Computed values

At the r2SCAN+rVV10 level, SrIBr (Pnma) shows a formation energy per atom of -2.2 eV atom⁻¹.